compound & symmetry & system & functional & calculated direct band gap [eV] & strain energy [meV atom⁻¹] & mean in-plane stress (negative in compression) [GPa] \\
\hline
BaCaAg2As2 & P-3m1 & +1% biaxial strain in the (11-20) plane & HSE06 & 0.415 & 1.549 & 0.969 \\